According to r2SCAN+rVV10, AgZr₂Se₄ (Fd3̄m) has an orbital-resolved DOS at E_F for Ag 4d (eV⁻¹ per Ag atom) of 0.024, an orbital-resolved DOS at E_F for Zr 4d (eV⁻¹ per Zr atom) of 1.59 and an orbital-resolved DOS at E_F for Se 4p (eV⁻¹ per Se atom) of 0.11. At the DFT-r2SCAN level, Y₆SnP₂S₃ (C2/m) shows an orbital-resolved DOS at E_F for Y 4d (eV⁻¹ per Y atom) of 0.45, an orbital-resolved DOS at E_F for Sn 5s (eV⁻¹ per Sn atom) of 0.003, an orbital-resolved DOS at E_F for Sn 5p (eV⁻¹ per Sn atom) of 0.33, an orbital-resolved DOS at E_F for P 3p (eV⁻¹ per P atom) of 0.062 and an orbital-resolved DOS at E_F for S 3p (eV⁻¹ per S atom) of 0.065. According to DFT-r2SCAN, Ca₂Pt₃Ge (R3̄m) has an orbital-resolved DOS at E_F for Ca 3d (eV⁻¹ per Ca atom) of 0.31, an orbital-resolved DOS at E_F for Pt 5d (eV⁻¹ per Pt atom) of 0.26, an orbital-resolved DOS at E_F for Ge 4s (eV⁻¹ per Ge atom) of 0.091 and an orbital-resolved DOS at E_F for Ge 4p (eV⁻¹ per Ge atom) of 0.40. According to DFT-r2SCAN, Remeika phase La₃Ir₄Sn₁₃ has an orbital-resolved DOS at E_F for La 5d (eV⁻¹ per La atom) of 0.37, an orbital-resolved DOS at E_F for La 4f (eV⁻¹ per La atom) of 0.099, an orbital-resolved DOS at E_F for Ir 5d (eV⁻¹ per Ir atom) of 0.20, an orbital-resolved DOS at E_F for Sn 5s (eV⁻¹ per Sn atom) of 0.045 and an orbital-resolved DOS at E_F for Sn 5p (eV⁻¹ per Sn atom) of 0.29.